Simulation summary

adsorbed atomic Cl on Si-terminated CoSi<sub>2</sub>(111) precovered with 10.8 × 10¹⁴ H atoms/cm², 1.12 nm² of surface per periodic cell by rev-vdW-DF2 (remark: this method missed its lab check on clean surfaces) → adsorption energy, with more negative values meaning stronger binding -3.57 eV, E<sub>ads</sub> − E<sub>ads</sub>(clean surface), positive if weaker -0.35 eV
Rh(acac)3 adsorbed on Rh(211) precovered with 5.6 CO per nm², 1.78 nm² cell, acac: acetylacetonate by rev-vdW-DF2 (remark: this method missed its lab check on clean surfaces) → adsorption energy, with more negative values meaning stronger binding -2.45 eV, E<sub>ads</sub> − E<sub>ads</sub>(clean surface), positive if weaker 0.37 eV
TiCl<sub>4</sub> on the Si/Ti-terminated (0001) surface of Ti<sub>5</sub>Si<sub>3</sub> by rev-vdW-DF2 (remark: this method missed its lab check; the program warned about an electronic state) → adsorption energy, with more negative values meaning stronger binding -2.75 eV, formation energy relative to Ti(s), HCl(g) and H<sub>2</sub>(g) -7.55 eV
HCl adsorbed on Al-terminated RuAl(100) precovered with 5.6 Cl per nm², 1.07 nm² cell by r2SCAN+rVV10//rev-vdW-DF2 (remark: the same calculation in rev-vdW-DF2 missed its lab check on clean surfaces; an adsorbed state may be short-lived; the search may have missed a lower arrangement of the layer) → adsorption energy, with more negative values meaning stronger binding -0.84 eV
iPrOH adsorbed on GaN(0001), with NH2 on three in four of the top Ga atoms and NH3 on the rest, not dissociated, surface concentration 0.95E14 cm-2 by RPBE-D3//r2SCAN+rVV10 (remark: not checked against measurements; the slab has an unscreened polarization field) → E<sub>ad</sub> (negative values indicate attraction to the surface) -0.44 eV
Al(CH<sub>3</sub>)<sub>3</sub> on Al-terminated Al<sub>3</sub>Ta(110) with 17.9 Ta atoms per nm² preadsorbed, 1.4 nm² of surface per periodic cell by RPBE//rev-vdW-DF2 (remark: the same calculation in rev-vdW-DF2 missed its lab check on clean surfaces; an adsorbed state may be short-lived; it may split as it lands) → adsorption energy, with more negative values meaning stronger binding -1.83 eV
adsorbed AlCl3 on Al3Sc(111) (mixed Al/Sc termination, I precoverage 5.2 nm⁻²), in-plane cell area 1.16 nm² by optB88-vdW//rev-vdW-DF2 (remark: the same calculation in rev-vdW-DF2 missed its lab check on clean surfaces) → adsorption energy, with more negative values meaning stronger binding -1.11 eV
CF<sub>2</sub> adsorbate on hydroxylated α-phase Al<sub>2</sub>O<sub>3</sub>(0001) with surface densities of 5.1 nm⁻² terminal OH and 5.1 nm⁻² bridging OH, not dissociated, surface concentration 0.73E14 cm-2 by HSE06-D3//r2SCAN+rVV10 (remark: not checked against measurements; at best metastable, as a reacted form is lower in r2SCAN+rVV10; a bond of the surface opens) → E<sub>ad</sub> (negative values indicate attraction to the surface) -1.06 eV
MoF<sub>5</sub> on Si-terminated Mo<sub>3</sub>Si(110) with 7.4 Cl atoms per nm² preadsorbed, 1.35 nm² of surface per periodic cell by r2SCAN+rVV10//rev-vdW-DF2 (remark: the same calculation in rev-vdW-DF2 missed its lab check on clean surfaces; the layer rearranges into a higher form than its reference, and a lower one may exist; it may split as it lands) → adsorption energy, with more negative values meaning stronger binding -1.55 eV
MoO2Br2 adsorbed on Si-terminated tetragonal MoSi2(112) precovered with 6.5 CH3 per nm², 1.24 nm² cell by rev-vdW-DF2 (remark: this method missed its lab check on clean surfaces; the surface itself rearranges; the layer rearranges into a higher form than its reference, and a lower one may exist; it may split as it lands; the layer has a lower arrangement that the search missed; may include a further rebuilding of the surface) → adsorption energy, with more negative values meaning stronger binding -1.50 eV
Ru(CH2CHCHCH2)(PhEt) adsorbed on Ru(0001) precovered with 7.5 CO per nm², 1.59 nm² cell, PhEt: ethylbenzene by RPBE//rev-vdW-DF2 (remark: the same calculation in rev-vdW-DF2 missed its lab check on clean surfaces; an adsorbate's ring lies on the surface, and has nearly left its metal; an adsorbed state may be short-lived) → adsorption energy, with more negative values meaning stronger binding 3.06 eV
AlEt3 adsorbed on chlorinated monoclinic HfO2(-111), with 2.3 terminal Cl and 6.9 bridging Cl per nm², not dissociated, surface concentration 0.76E14 cm-2 by r2SCAN+rVV10 (remark: not checked against measurements; counts from the monomer, though the vapour can be largely dimers) → E<sub>ad</sub> (negative values indicate attraction to the surface) -0.81 eV
Mo(acac)3(ads) on Mo(110) at a precoverage of 14.3 Zn nm⁻², 1.75 nm² cell, acac: acetylacetonate by r2SCAN+rVV10//rev-vdW-DF2 (remark: the same calculation in rev-vdW-DF2 missed its lab check on clean surfaces) → adsorption energy, with more negative values meaning stronger binding -0.79 eV
AlI3 adsorbed on Al-terminated θ-CuAl2(001) precovered with 2.2 Me-amd per nm², 1.83 nm² cell, Me-amd: N,N'-dimethylacetamidinate by optB88-vdW//rev-vdW-DF2 (remark: the same calculation in rev-vdW-DF2 missed its lab check on clean surfaces; the layer rearranges into a higher form than its reference, and a lower one may exist; the layer has a lower arrangement that the search missed) → adsorption energy, with more negative values meaning stronger binding -2.78 eV
Ta(NtBu)(NEt2)3 adsorbed on 4H-SiC(0001), with one H on each top Si atom, not dissociated, surface concentration 0.64E14 cm-2 by HSE06-D3//r2SCAN+rVV10 (remark: not checked against measurements) → E<sub>ad</sub> (negative values indicate attraction to the surface) -1.03 eV
SiH2Cl2 adsorbed on bare tetragonal W2N(001), of the β-Mo2N type, coverage 0.68 per nm², intact by rev-vdW-DF2 (remark: the same calculation in r2SCAN+rVV10 missed its lab check; the surface is metastable, as it has a lower form; at best metastable, as a reacted form is lower in r2SCAN+rVV10) → E<sub>ad</sub> (negative values indicate attraction to the surface) -0.89 eV
MoOCl<sub>4</sub> adsorbate on Si(111) with a complete Si–H termination layer, not dissociated, surface concentration 0.87E14 cm-2 by HSE06-D3//r2SCAN+rVV10 (remark: not checked against measurements; the program warned about an electronic state; the gap nearly closes, so it's sensitive to the cell and method) → E<sub>ad</sub> (negative values indicate attraction to the surface) -0.74 eV
H<sub>2</sub>O<sub>2</sub> on C-type (bixbyite) In<sub>2</sub>O<sub>3</sub>(111) after fluorination to 3.4 bridging F per square nanometre, not dissociated, surface concentration 0.56E14 cm-2 by r2SCAN+rVV10 (remark: not checked against measurements) → E<sub>ad</sub> (negative values indicate attraction to the surface) -1.37 eV
CH<sub>3</sub> on CH<sub>2</sub>CHCH<sub>2</sub>-precovered Ir(211) (1.8 CH<sub>2</sub>CHCH<sub>2</sub>/nm²), 1.09 nm² of surface per periodic cell by optB88-vdW//rev-vdW-DF2 (remark: the same calculation in rev-vdW-DF2 missed its lab check on clean surfaces) → adsorption energy, with more negative values meaning stronger binding -2.47 eV, E<sub>ads</sub> − E<sub>ads</sub>(clean surface), positive if weaker 0.13 eV
adsorbed atomic Cl on Si-terminated NiSi<sub>2</sub>(111) precovered with 15.6 × 10¹⁴ Ni atoms/cm², 1.15 nm² of surface per periodic cell by optB88-vdW//rev-vdW-DF2 (remark: the same calculation in rev-vdW-DF2 missed its lab check on clean surfaces) → adsorption energy, with more negative values meaning stronger binding -3.19 eV, E<sub>ads</sub> − E<sub>ads</sub>(clean surface), positive if weaker 0.38 eV
OH adsorbed on α-cristobalite SiO2(101) with 4.9 OCH3 per nm², coverage 0.61 per nm², intact by r2SCAN+rVV10 (remark: not checked against measurements; at best metastable, as a reacted form is lower in r2SCAN+rVV10) → E<sub>ad</sub> (negative values indicate attraction to the surface) -0.31 eV
CH<sub>4</sub>/D0_23-ZrAl<sub>3</sub>(110) (Al-terminated) by rev-vdW-DF2 (remark: this method missed its lab check) → adsorption energy, with more negative values meaning stronger binding -0.13 eV
PF3 adsorbed on Al/Rh-terminated RhAl(110) precovered with 11.9 Al per nm², 1.01 nm² cell by optB88-vdW//rev-vdW-DF2 (remark: the same calculation in rev-vdW-DF2 missed its lab check on clean surfaces) → adsorption energy, with more negative values meaning stronger binding -0.34 eV, E<sub>ads</sub> − E<sub>ads</sub>(clean surface), positive if weaker 1.36 eV
CH<sub>3</sub>N(CH<sub>3</sub>)CH<sub>2</sub>C(CH<sub>3</sub>)O(ads) on NiAl(100) with Al termination by r2SCAN+rVV10//rev-vdW-DF2 (remark: the same calculation in rev-vdW-DF2 missed its lab check) → adsorption energy, with more negative values meaning stronger binding -3.63 eV, formation energy with CH<sub>4</sub>(g), H<sub>2</sub>O(g), NH<sub>3</sub>(g) and H<sub>2</sub>(g) as reference species 2.48 eV